Measurements on MgTi2O5 (Cmcm) find a Young's modulus of 250 GPa (298 K). With DFT (r2SCAN), we obtain for pseudobrookite-type magnesium dititanate a modulus of elasticity in shear (isotropic) of 79.3 GPa, a polycrystalline Young's modulus E of 207 GPa, an orientation-averaged Poisson's ratio of 0.306, a C11 of 331 GPa, a C12 of 158 GPa and a C13 of 112 GPa.